Calculated properties

With vdW-DF3-opt1, we obtain for Rh2CuSi (P4/mmm) a density of states within about 0.2 eV of the Fermi energy of 0.409 states/eV per atom and an average electron speed at the Fermi level of 4.590 10⁵ m/s.

Calculations on γ-TiCu (P4/nmm) ((110)-plane biaxial strain: +1.5%) with r2SCAN yield a density of states within about 0.2 eV of the Fermi energy of 0.588 states/eV per atom, an average electron speed at the Fermi level of 3.907 10⁵ m/s, an E_strain of 5.298 meV/atom and a ⟨σ_∥⟩ (tension positive) of 3.809 GPa.

With MS1, we obtain for SnTe (Pnma) (at 2 GPa) a density of states within about 0.2 eV of the Fermi energy of 0.045 states/eV per atom.

With OFR2, we obtain for WCu2In (P4/mmm) a density of states within about 0.2 eV of the Fermi energy of 0.333 states/eV per atom and an average electron speed at the Fermi level of 6.109 10⁵ m/s.

Calculations on TiIn (Pmma) with LDA (remark: doubtful: the average over energy may be far from the value at the Fermi level itself, and can even change the other way) yield a density of states within about 0.2 eV of the Fermi energy of 1.154 states/eV per atom.

With rMS-RPBEl, we obtain for TiRhCu (C2/c) a density of states within about 0.2 eV of the Fermi energy of 0.479 states/eV per atom.

Calculations on SrAg2Al3 (P6/mmm) (in the SrPd2Al3 lattice) with LDA yield a density of states within about 0.2 eV of the Fermi energy of 0.285 states/eV per atom.

Calculations on V6PtZn (Pm-3) with MS-PBEl (remark: doubtful: the average over energy may be far from the value at the Fermi level itself, and can even change the other way) yield a density of states within about 0.2 eV of the Fermi energy of 1.129 states/eV per atom.

Calculations on In2AlGaS4 (I-42m) (in the In2AlGaSe4 lattice) with HSE06 yield a density of states within about 0.2 eV of the Fermi energy of 0.080 states/eV per atom.

Calculations on Zr3TiP2Te4 (Pm) with r2SCAN+rVV10 yield a density of states within about 0.2 eV of the Fermi energy of 0.384 states/eV per atom.

With AM05, we obtain for NbAu3 (Pmmn) a density of states within about 0.2 eV of the Fermi energy of 0.370 states/eV per atom.

With HSE06, we obtain for LaCoNiAs2 (I-4m2) (under uniaxial strain of -3% in the [001] direction, other dimensions fixed) a density of states within about 0.2 eV of the Fermi energy of 0.368 states/eV per atom, a spin polarization P close to the Fermi level of 1.13 % and a largest atomic spin magnetic moment of 1.836 μ_B.